Calculations on trigonal MgAs₂O₆ (space group P-31m) with r2SCAN yield a shear modulus of 91 GPa and a Young's modulus of 227 GPa.
Calculations on monoclinic Sc₂CaTe₄ (space group C2/m) with r2SCAN yield a density of 4.72 g/cm³, an energy above competing phases of 9 meV/atom and a cohesive energy of 4.32 eV/atom.
Calculations on tetragonal Ag₅Ti₂ (space group I4/mmm) with r2SCAN with the coupling to phonons yield a Sommerfeld coefficient γ in r2SCAN, with any correction for spin-orbit coupling of 5.27 mJ/(mol K²).
With r2SCAN, we obtain for rhombohedral AlInO₃ (space group R-3) an electronic permittivity by r2SCAN of 3.78.